Computed values

amorphous SiO2 with 4.1 OH per nm², reaction O-H* + O-ZnCl* → (O)2Zn* + HCl (later ligand exchange; following O-H* + ZnCl2 → O-ZnCl* + HCl; the grafted Zn is bonded to one O and one OH of the surface), 1.45 nm² cell by ωB97M-V//r2SCAN+rVV10 (remark: not checked against measurements; one patch of a glass that a learned potential made) -> reaction energy to separated products at the most favorable site found 1.75 eV
surface reaction CH3OH* → CH3* + OH* on Mo(321) precovered with 1.2 PhEt/nm², 1.67 nm² cell, PhEt: ethylbenzene by r2SCAN+rVV10//rev-vdW-DF2 (remark: not checked against measurements) -> ΔEr (each adsorbed species calculated separately) -2.66 eV
hydroxylated hexagonal La2O3(0001) (10.0 OH nm⁻²), reaction O-H* + O-Zr(C5H5)(NMe2)2* → (O)2Zr(C5H5)(NMe2)* + HNMe2 (later ligand exchange; following O-H* + ZrCp(NMe2)3 → O-Zr(C5H5)(NMe2)2* + HNMe2; the grafted Zr is bonded to one O and one OH of the surface), 1.20 nm² slab cell by RPBE//r2SCAN+rVV10 (remark: not checked against measurements; may be largely strain; other bonds change too) -> ΔE_rxn (separated products) -0.53 eV, surface reaction energy excluding product desorption -0.01 eV, E_des (product) -0.52 eV
Ir(CF3C(O)CC(CF3)O)* → Ir* + CF3C(O)CC(CF3)O* on Ir(100) by rev-vdW-DF2 (remark: this method puts whole depositions too far uphill) -> ΔEr (each adsorbed species calculated separately) 0.00 eV
a-SiO_x with x = 1.5 (simulation cell: Si44O66), reaction Si-O + NH3 → Si-NH2 + H-O of one molecule with one Si-O bond, one typical site, bond length 1.62 Å, attacked Si bound to 3 O and 1 Si, leaving O bound to 2 Si with a bond angle of 150° by rev-vdW-DF2 on r2SCAN+rVV10 geometries (remark: the same calculation in r2SCAN+rVV10 missed its lab check on reaction energies; the glass is a bond-switching model; other bonds change too) -> ΔEr with respect to the isolated gas molecule and the empty glass host (exothermic if < 0) 0.99 eV
dissociation of adsorbed Al(CH3)F2 into adsorbed Al(CH3)F and F on Pt(111) by rev-vdW-DF2 (remark: this method puts whole depositions too far uphill; a bond is so stretched that an adsorbate may be little more than its pieces) -> ΔEr (each adsorbed species calculated separately) 1.47 eV
dissociation of adsorbed Rh(CH2CHCH2)3 into adsorbed Rh(CH2CHCH2)2(CH2CHCH) and H on Rh(100) by r2SCAN+rVV10//rev-vdW-DF2 (remark: this method puts whole depositions too far uphill; a bond is so stretched that an adsorbate may be little more than its pieces) -> ΔEr (each adsorbed species calculated separately) -0.62 eV
surface step CH3NH* → CH3* + NH* on aluminum/copper-terminated η2-CuAl(001), cell axes b < c < a by RPBE//rev-vdW-DF2 (remark: not checked against measurements) -> ΔEr (each adsorbed species calculated separately) -0.06 eV